Computed values

* tetragonal ordered Nb0.5Ta0.5C (P4/mmm, No. 123), (110)-oriented surface, 11.1 Å film: GGA-PBE density of states within about 0.2 eV of the Fermi level 0.353 states/eV per atom
* 4H-Ag (P63/mmc): DFT-LDA density of states within about 0.2 eV of the Fermi level 0.264 states/eV per atom, mean Fermi velocity 13.76 10⁵ m/s
* hexagonal C2 Hf1 Nb1 (P-6m2, No. 187): DFT-LDA density of states within about 0.2 eV of the Fermi level 0.503 states/eV per atom, mean Fermi velocity 4.462 10⁵ m/s
* As2 Co2 Th1, film, in (100) orientation,, about 8 Å thick (on the ordered crystal's own axes): GGA-PBEsol density of states within about 0.2 eV of the Fermi level 0.733 states/eV per atom, spin polarisation near the Fermi level 9.45 %, largest spin moment on one atom 0.521 μB
* ZrCuInBi (P4/nmm): GGA-PBE density of states within about 0.2 eV of the Fermi level 0.440 states/eV per atom
* Ni1 Si1, film, in (001) orientation,, about 8 Å thick: GGA-PBE density of states within about 0.2 eV of the Fermi level 0.524 states/eV per atom
* tetragonal Bi1 In1 (P4/nmm, No. 129), (100)-oriented surface, 9.9 Å film: GGA-PBE (remark: doubtful) density of states within about 0.2 eV of the Fermi level 0.392 states/eV per atom
* orthorhombic Ni1 Pt1 Zn2 (Pmmm, No. 47), (110)-oriented surface, 4.3 Å film: r²SCAN (remark: doubtful) density of states within about 0.2 eV of the Fermi level 0.421 states/eV per atom
* LuZrSb (I4/mmm): r²SCAN density of states within about 0.2 eV of the Fermi level 0.867 states/eV per atom
* GeSe2 (P-3m1), sheet, 4 layers: GGA-PBE density of states within about 0.2 eV of the Fermi level 0.277 states/eV per atom
* hexagonal Mo1 N2 V1 (P63/mmc, No. 194), (11-20)-oriented surface, 4.2 Å film: GGA-PBE density of states within about 0.2 eV of the Fermi level 0.745 states/eV per atom
* orthorhombic C1 Mo2 N3 Ti2 (Imm2, No. 44), (100)-oriented surface, 5.7 Å film: DFT-LDA density of states within about 0.2 eV of the Fermi level 0.388 states/eV per atom
* tetragonal Bi1 O2 Y2 (I4/mmm, No. 139), (101)-oriented surface, 11.1 Å film: GGA-PBEsol (remark: doubtful) density of states within about 0.2 eV of the Fermi level 0.097 states/eV per atom
* FeB-type TiSi: GGA-PBEsol density of states within about 0.2 eV of the Fermi level 0.287 states/eV per atom
* cubic Nb1 Ni1 Si1 (F-43m, No. 216), (110)-oriented surface, 4.0 Å film: WC density of states within about 0.2 eV of the Fermi level 1.172 states/eV per atom
* VReSi4 (C2/m), (100) surface, 11.5 Å film: GGA-PBE density of states within about 0.2 eV of the Fermi level 0.522 states/eV per atom